We ran optB88-vdW on Te_I in NaH₂I (No. 11) (1 in 8) and found that its calculated widest gap near the Fermi level is 3.725 eV and its calculated gap between filled and empty levels is 0.000 eV.

When TiVN (No. 129) is calculated with DFT (r2SCAN), the volume is 11.0 Å³/atom.

We ran DFT (r2SCAN) on Al_Ge (next to 2 Ge, 4 Mo and 5 Ti) in Ti₄Mo₂Ge₅ (No. 15) (1 in 20) and found that its lattice constant a is 9.455 Å, its lattice constant b is 16.83 Å, its lattice constant c is 5.188 Å, its mean distance from the doped site to its 11 nearest neighbours is 2.781 Å and its change in volume per atom is 0.201 %.

When TiAg₂ (No. 129) is calculated with EAM (force field), the volume is 17.5 Å³/atom.

When Xeᵢ× in EuNiGe₃ (No. 107) (25-atom cell, from the pure elements) is calculated with optPBE-vdW (remark: doubtful: it includes the strain energy of another functional's geometry), the formation energy is 10.33 eV.

We ran HSE12s+SOC on the (11-20) CaAl2Si2-type BaMg₂As₂ surface (6.7 Å film) and found that its electron affinity is 2.92 eV.

When the (010) surface of BaAu2SnS4 (I222) (3.8 Å film) is calculated with HISS, the ionization potential is 6.78 eV.

We ran DFT (r2SCAN) on Hf substituting for Ta (site 3 of 3) in Ta5Mo (C2/m) (1 in 20) and found that its lattice constant a is 4.641 Å, its lattice constant b is 14.02 Å, its lattice constant c is 3.273 Å, its mean distance from the doped site to its 14 nearest neighbours is 3.061 Å and its change in volume per atom is 0.784 %.

When Sr2Te3Se3 (Cm) is calculated with DFT (r2SCAN), the electron effective mass is 0.64 m_e.

We ran DFT-PBEsol on Cl_Ni (site 2 of 2) in trilayer nickelate La438 (1 in 6) and found that its density of states within about 0.4 eV of the Fermi level is 0.522 states/eV per atom, its spin polarisation near the Fermi level is -34.58 %, its net spin moment of the cell is 2.939 μB and its largest spin moment on one atom is 1.119 μB.

When the (010) Sc₄BBr₃Cl₂ surface (No. 12) (3.6 Å film) is calculated with hybrid DFT (HSE06), the electron affinity is 2.54 eV.

When Mg2Sc3Hf (P4/mmm) is calculated with DFT (LDA), the volume is 21.8 Å³/atom.

When the (10-10) ZrPd₄Al₃ surface (No. 166) (3.8 Å film) is calculated with hybrid DFT (HSE06), the density of states within about 0.2 eV of the Fermi level is 0.496 states/eV per atom.

We ran DFT (r2SCAN) on the (100) surface of CaCO3-IIIb (P-1) (8.7 Å film) and found that its ionization potential is 5.93 eV.

When ordered KNi₂Te₀.₅Se₁.₅ (No. 38) is calculated with hybrid DFT (HSE06), the formation energy is -0.53 eV/atom.

We ran HISS on the (100) InMnF₃ surface (No. 12) (16.2 Å film) (remark: not the ground state) and found that its calculated band gap is 3.52 eV.

We ran DFT (r2SCAN) on Znᵢ× in LaPt₂Zn₂ (No. 123) (30-atom cell) and found that its density of states within about 0.4 eV of the Fermi level is 0.455 states/eV per atom.

We ran r2SCAN+D3(BJ) on the (001) Sr₄Ag surface (No. 87) (8.1 Å film) and found that its work function is 2.63 eV.

When the (110) Sc₄Ru₃Si surface (No. 123) (11.4 Å film) is calculated with DFT (r2SCAN), the surface energy is 1.87 J/m2.

We ran DFT (r2SCAN) on Hf₂TaAg (No. 40) and found that its density of states within about 0.4 eV of the Fermi level is 0.725 states/eV per atom.

We ran SevenNet-l3i5 (machine-learned potential) on Tl_Cd (site 1 of 5) in ordered CdS₀.₂Te₀.₈ (No. 8) (1 in 15) and found that its substitution energy is 0.78 eV.

We ran DFT (r2SCAN) on Zn_Ga in YCu₃Ga₂ (No. 191) (1 in 12) and found that its lattice constant a is 5.242 Å, its lattice constant c is 3.936 Å, its mean distance from the doped site to its 6 nearest neighbours is 2.488 Å and its change in volume per atom is -0.123 %.

We ran hybrid DFT (HSE06) on Zr_Hf (site 3 of 3) in ordered Hf₀.₇₅Ti₀.₂₅O₂ (No. 6) (1 in 12) and found that its calculated widest gap near the Fermi level is 3.943 eV and its calculated gap between filled and empty levels is 3.943 eV.

When NaFe₂Sb₂ (No. 139) is calculated with DFT-PBEsol, the magnetic moment is 0.82 μB/atom.

When ordered YTa₀.₅Nb₀.₅N₂O (No. 6) is calculated with DFT (r2SCAN), the calculated band gap is 2.57 eV.

We ran hybrid DFT (HSE06) on the (11-20) NbMoRuC surface (No. 187) (7.5 Å film) and found that its calculated band gap is 0.00 eV.

We ran DFT (r2SCAN) on the (100) ZnIn₈ surface (No. 139) (9.9 Å film) (remark: doubtful: it includes the strain energy of another functional's geometry) and found that its surface energy is 0.39 J/m2.

When Seᵢ× in ScZrPSe (No. 160) (52-atom cell, from the pure elements) is calculated with DFT (LDA) (remark: doubtful: it includes the strain energy of another functional's geometry), the formation energy is 2.13 eV.

When Al_Ge in ordered Hf₀.₅Ti₄.₅Ge₃ (No. 149) (1 in 12) is calculated with DFT-PBEsol, the density of states within about 0.4 eV of the Fermi level is 0.737 states/eV per atom.

We ran DFT (LDA) on a 2D sheet of TaPt₂S₂Se₄ (No. 8) (2 layers) and found that its density of states within about 0.2 eV of the Fermi level is 0.442 states/eV per atom.

We ran DFT-PBEsol on the (100) Sc₂Ru₃Al surface (No. 65) (6.5 Å film) and found that its surface energy is 2.27 J/m2.

We ran hybrid DFT (HSE06) on Pd_Pt in Nb₂Mn₃Pt (No. 166) (1 in 4) (remark: doubtful: the cell isn't fully relaxed) and found that its substitution energy is 0.92 eV.